Calculated properties

Calculations on a (112̄0)-oriented rhombohedral Ga₂AlB₂P₅ surface in No. 160 (film thickness 3.6 Å) with GGA-PBE yield an ionization energy of 5.45 eV.